Calculated properties

LiAlS2 (I-42d) | r2SCAN | effective mass of electrons 0.43 m_0